Computed values

## hydroxylated m-HfO₂(001) slab with 7.6 bridge-bonded OH per nm² of surface, surface Hf atom (bonded to 5 O, and to F of the adsorbate; 1.2 Å below the adsorbate-free surface's top heavy atom) beside reacted MoF6 (split into F5MoO (with O from the slab, on Hf) and F (on Hf)), adsorbate coverage of 0.95 per nm²
HSE06 ΔSCF on r2SCAN+rVV10 geometries results
remark: its lab check passed, but had no case like this; other products may be lower; less sure for a transition metal in a compound
core-level Hf 4f7/2 binding-energy shift (relative to the substrate's own line): 0.69 eV